MgLaScZrO (space group Pmmm)
functional: DFT-r2SCAN
remark: doubtful: the cell and its end members may not have kept one structure
ΔH_mix relative to MgSc₂ZrO (P4/mmm) and MgLa₂ZrO (P4/mmm): 78.43 meV/atom